DFT results

At the HSE06 level, Sr2Zn3O5 in Immm shows a calculated min. direct gap of 2.635 eV.

According to PBEsol, orthorhombic N₃NbTi₂ in Immm (under -2% of biaxial strain in the (010) plane) has a lattice parameter a of 2.951 Å, a lattice constant b of 4.298 Å and a length of lattice vector c of 8.889 Å.

According to optPBE-vdW, a gadolinium-for-niobium substitution (Gd_Nb) in trigonal NbS (niobium monosulfide) in P3m1 (1 in 18) (remark: doubtful: it includes the strain energy of another functional's geometry) has a substitution energy E_sub of -1.3 eV.

At the HSE06 level, neutral mercury on the tellurium site (Hg_Te) (site 3 of 6) in trigonal CdHg₅Te₆ in P3m1 (36-atom cell, from the pure elements) (remark: doubtful: it includes the strain energy of another functional's geometry) shows a formation enthalpy of 2.0 eV.